First-principles data

Formula; Symmetry; Case; Theory; Remark; Result
Al₂O₃; Cm, no. 8; point defect V_Al (q = 0), 30-site supercell; LDA; -; "cell spin magnetic moment 3 μ_B; max. atomic spin moment m_s 1.003 μ_B"
zinc blende MgSe; -; point defect Ge_Se, sublattice concentration 1/27; r²SCAN; -; "cell spin magnetic moment 2 μ_B; max. atomic spin moment m_s 0.736 μ_B"
Na₃GaF₆; R3̄, no. 148; point defect Fᵢ (q = 0), 30-site supercell; r²SCAN; -; "cell spin magnetic moment 1 μ_B; max. atomic spin moment m_s 0.616 μ_B"
SrCu₂B₂O₆; I4/mcm, no. 140; point defect Ge_B, sublattice concentration 1/8; HSE06; "not the ground state; doubtful: two programs disagree under PBEsol"; cell spin magnetic moment 9 μ_B
Cs₃MoO₃F₃; R3, no. 146; point defect Cl_O, sublattice concentration 1/9; r2SCAN+D3(BJ); -; cell spin magnetic moment 1 μ_B
SiO2; P1; Cd substituting for Si (site 2 of 4), 1 in 8; WC; -; "cell spin magnetic moment 2 μ_B; max. atomic spin moment m_s 0.401 μ_B"
CuGeO₃; -; point defect V_O (q = 0) (site 2 of 3) in a sheet, 30-site supercell; GGA-PBEsol; not the ground state; "cell spin magnetic moment 4 μ_B; max. atomic spin moment m_s 0.603 μ_B"
3R-MoS2; R3m; Rh substituting for Mo, 14.3% Rh; LMBJ; -; "cell spin magnetic moment 1.073 μ_B; max. atomic spin moment m_s 0.258 μ_B"
InAlO2; R-3m; neutral In vacancy, 28-atom cell; r²SCAN; doubtful: the moment doesn't fit the electron count, so bands are partly filled on this k-mesh; "cell spin magnetic moment 0.525 μ_B; max. atomic spin moment m_s 0.028 μ_B"
M-YTaO₄; -; point defect Ba_Y, sublattice concentration 1/4; GGA-PBEsol; -; "cell spin magnetic moment 0.999 μ_B; max. atomic spin moment m_s 0.187 μ_B"
Sr₂In₄O₇N; Pma2, no. 28; mid pair; GGA-PBEsol; -; "cell spin magnetic moment 2 μ_B; max. atomic spin moment m_s 0.691 μ_B"
MoOCl₃; P2₁/c, no. 14; point defect V_Cl (q = 0) (site 2 of 3), 40-site supercell; rVV10; -; "cell spin magnetic moment 7 μ_B; max. atomic spin moment m_s 0.505 μ_B"
Al4PAsSb2; I-4; neutral Sb vacancy (site 2 of 2), 40-atom cell; GGA-PBEsol; -; "cell spin magnetic moment 1 μ_B; max. atomic spin moment m_s 0.057 μ_B"
Li₃NbO₄; I4̄3m, no. 217; point defect Al_Nb, sublattice concentration 1/4; r2SCAN+D3(BJ); -; "cell spin magnetic moment 2 μ_B; max. atomic spin moment m_s 0.554 μ_B"
ZrS₃; P2₁/m, no. 11; point defect Fe_S (site 1 of 3), 4.17% Fe doping; rVV10; -; "cell spin magnetic moment 2 μ_B; max. atomic spin moment m_s 2.110 μ_B"
MgAl₂O₄; Cmcm, no. 63; point defect Na_Al, 25% Na doping; r2SCAN+D3(BJ)-ATM; -; "cell spin magnetic moment 2 μ_B; max. atomic spin moment m_s 0.619 μ_B"
VInSbF₆; P3, no. 143; point defect Vac_F (q = 0) (2-fold site), 27-site supercell; rVV10; -; "cell spin magnetic moment 8 μ_B; max. atomic spin moment m_s 2.112 μ_B"
MgY₂O₄; Imma, no. 74; point defect Hf_Y (6-fold site), sublattice concentration 1/8; HSE06; doubtful; "cell spin magnetic moment 0.000 μ_B; max. atomic spin moment m_s 0.000 μ_B"
Na₂Ca₂C₃O₉; Amm2, no. 38; point defect B_C (site 1 of 2), sublattice concentration 1/6; PBEsol+SOC; -; "cell spin magnetic moment 0.999 μ_B; max. atomic spin moment m_s 0.350 μ_B; maximum absolute m_orb over all atomic sites 0.002 μ_B"
Hf₂Pt₈AlNi₅; P1, no. 1; far configuration; r²SCAN; doubtful; cell spin magnetic moment 8.908 μ_B
NiBi₂PtO₆; R3, no. 146; point defect V_O (q = 0) (3-fold site), 30-site supercell; r2SCAN+rVV10; -; "cell spin magnetic moment 6 μ_B; max. atomic spin moment m_s 1.637 μ_B"
Rb2NbSeCl5; I4mm; Mo substituting for Nb, 1 in 4; GGA-PBEsol; -; "cell spin magnetic moment 1 μ_B; max. atomic spin moment m_s 0.873 μ_B"
KTaO₃; Pm3̄m, no. 221; point defect Nb_K, sublattice concentration 1/8; mTASK; doubtful: the moment doesn't fit the electron count, so bands are partly filled on this k-mesh; "cell spin magnetic moment 0.889 μ_B; max. atomic spin moment m_s 1.078 μ_B"
Eu₂H₃Br; P3̄m1, no. 164; point defect Heᵢ (q = 0), 24-site supercell; GGA-PBEsol; -; "cell spin magnetic moment 56 μ_B; max. atomic spin moment m_s 6.633 μ_B"
Mg₂Ag₄Ga₂OF₁₃; P1, no. 1; dopants close together; GGA-PBEsol; -; "cell spin magnetic moment 2 μ_B; max. atomic spin moment m_s 0.463 μ_B"
In4Al3P3As4; Cm; Pb substituting for In (site 3 of 4), 1 in 12; r2SCAN+rVV10; doubtful; "cell spin magnetic moment 0.333 μ_B; max. atomic spin moment m_s 0.055 μ_B"
chalcopyrite CuAlS₂; -; point defect Cr_Al, sublattice concentration 1/10; GGA-PBEsol; -; "cell spin magnetic moment 3 μ_B; max. atomic spin moment m_s 2.702 μ_B"
KMgCl₃; P4/mbm, no. 127; point defect V_Cl (q = 0) (4-fold site), 40-site supercell; GGA-PBEsol; -; "cell spin magnetic moment 1 μ_B; max. atomic spin moment m_s 0.066 μ_B"
V₂Si₂O₇; Fd3̄m, no. 227; point defect S_O (next to 4 V), sublattice concentration 1/28; SOGGA11; -; "cell spin magnetic moment 16 μ_B; max. atomic spin moment m_s 1.888 μ_B"
Cs2NaVI6; P-3m1; neutral Cs interstitial, 30-atom cell; HISS; -; "cell spin magnetic moment 7 μ_B; max. atomic spin moment m_s 2.788 μ_B"
lambda-MnO₂; -; point defect V_O (q = 0), 24-site supercell; LDA; not the ground state; "cell spin magnetic moment 24 μ_B; max. atomic spin moment m_s 3.062 μ_B"
Ni2V2O7; C2/m; N substituting for O (2-fold site), 1 in 21; r²SCAN; -; "cell spin magnetic moment 11 μ_B; max. atomic spin moment m_s 1.658 μ_B"